First-principles data

HISS gives the Sc-vacancy pair (ScHf–VO) in HZO in No. 7 (2Hf+1Zr-coordinated O site (mean 2.11 Å), net spin polarization 1 μB in the +2 charge state and 0 μB in the +1 charge state) (remark: such values missed their lab check) a vertical photoluminescence energy for electron capture at charge +2 of 4.06 eV.
r²SCAN gives the W-vacancy pair (WHf–VO) in monoclinic hafnium oxide in No. 14 (4-fold Hf-coordinated O site, mean distance 2.20 Å, total magnetic moment 2 μB for q = +2 and 1 μB for q = +1, metastable configuration for q = +2) (remark: such energies were too low in their lab check) a vertical photoluminescence energy for electron capture at charge +2 of 1.28 eV and an optical ionization energy (vertical) for electron detrapping from charge +1 of 3.28 eV.
DD-r2SCAN gives a Mg atom occupying a B lattice site (MgB) in h-boron nitride (N↑ − N↓ equivalent to 2 μB at q = +1 and 1 μB at q = 0) (remark: it has rearranged away from the named sites; such values missed their lab check) a vertical photoluminescence energy for electron capture at charge +1 of 4.51 eV, an optical ionization energy (vertical) for electron detrapping from charge 0 of 5.81 eV, a classical (Franck-Condon) emission energy for radiative hole capture at charge 0 of 0.93 eV and a vertical photoionization energy for hole emission from charge state +1 of 2.23 eV.
DD-r2SCAN predicts that Al on Ga's site next to interstitial H in wurtzite GaN in P63mc (net spin 1 μB at charge 0 and 0 μB at charge -1) (remark: one charge is never the lowest (negative U); the pair isn't bound at some charges; such values missed their lab check) has a vertical photoluminescence energy for electron capture at charge 0 of 0.37 eV, an optical ionization energy (vertical) for electron detrapping from charge -1 of 2.54 eV, a classical (Franck-Condon) emission energy for radiative hole capture at charge -1 of 1.15 eV and a vertical photoionization energy for hole emission from charge state 0 of 3.32 eV.
DD-r2SCAN predicts that a Cr atom occupying a Si lattice site (CrSi) in sinoite (disilicon dinitride oxide) (N↑ − N↓ equivalent to 1 μB at q = +1 and 2 μB at q = 0) (remark: such values missed their lab check) has a vertical photoluminescence energy for electron capture at charge +1 of 6.07 eV, an optical ionization energy (vertical) for electron detrapping from charge 0 of 7.74 eV, a classical (Franck-Condon) emission energy for radiative hole capture at charge 0 of 0.30 eV and a vertical photoionization energy for hole emission from charge state +1 of 1.97 eV.
r²SCAN predicts that the C-vacancy pair (CO–VO) in α-alumina in No. 167 (total magnetic moment 0 μB for q = +2 and 1 μB for q = +1, metastable configuration at q = +2) (remark: a lower electronic state was found; such energies were too low in their lab check) has a vertical photoluminescence energy for electron capture at charge +2 of 2.27 eV, an optical ionization energy (vertical) for electron detrapping from charge +1 of 6.67 eV, a classical (Franck-Condon) emission energy for radiative hole capture at charge +1 of 0.48 eV and a vertical photoionization energy for hole emission from charge state +2 of 4.88 eV.
DD-r2SCAN predicts that Os on Ti's site in rutile TiO2 in P42/mnm (net spin 1 μB at charge +3 and 2 μB at charge +2) (remark: depends on the cell's size; the host also self-traps holes; such values missed their lab check) has a classical (Franck-Condon) emission energy for radiative hole capture at charge +2 of 0.44 eV and a vertical photoionization energy for hole emission from charge state +3 of 1.92 eV.
HISS gives a Co atom occupying a Ga lattice site (CoGa) in monoclinic gallium oxide (at the Ga site with 6 O neighbors (average distance 2.00 Å), spin moment 1 μB in the +1 charge state and 0 μB in the 0 charge state) (remark: the spin is unsure; such values missed their lab check) a vertical photoluminescence energy for electron capture at charge +1 of 3.48 eV and an optical ionization energy (vertical) for electron detrapping from charge 0 of 4.99 eV.
HISS predicts that an O vacancy (VO) in zirconium silicate in No. 141 (N↑ − N↓ equivalent to 1 μB at q = +1 and 0 μB at q = 0) (remark: one charge is never the lowest (negative U); such values missed their lab check) has a vertical photoluminescence energy for electron capture at charge +1 of 2.18 eV, an optical ionization energy (vertical) for electron detrapping from charge 0 of 5.13 eV, a classical (Franck-Condon) emission energy for radiative hole capture at charge 0 of 2.29 eV and a vertical photoionization energy for hole emission from charge state +1 of 5.24 eV.
r²SCAN gives the F-vacancy pair (FO–VZn) in zincite (zinc oxide) (N↑ − N↓ equivalent to 2 μB at q = +1 and 1 μB at q = 0) (remark: one charge would lose its carrier to a band; depends on the cell's size; such energies were too low in their lab check) a vertical photoluminescence energy for electron capture at charge +1 of 1.15 eV and a vertical photoionization energy for hole emission from charge state +1 of 0.11 eV.
r²SCAN gives C on N's site next to a vacancy of N in beta-Si3N4 in P63/m (on the N site with 3 Si neighbours at a mean 1.73 Å and the N site with 3 Si neighbours at a mean 1.74 Å, net spin 0 μB at charge +2 and 1 μB at charge +1, in a metastable form at charge +1) (remark: one charge is never the lowest (negative U); such energies were too low in their lab check) a vertical photoluminescence energy for electron capture at charge +2 of 2.23 eV and a vertical photoionization energy for hole emission from charge state +2 of 2.76 eV.
HISS gives an As atom occupying an O lattice site (AsO) in baddeleyite (zirconia) (4-fold Zr-coordinated O site, mean distance 2.21 Å, total magnetic moment 0 μB for q = +5 and 1 μB for q = +4, metastable configuration for q = +5) (remark: it has rearranged away from the named sites; one charge is never the lowest (negative U); an unsure charge correction; the host also self-traps holes; such values missed their lab check) a classical (Franck-Condon) emission energy for radiative hole capture at charge +4 of 0.42 eV and a vertical photoionization energy for hole emission from charge state +5 of 5.27 eV.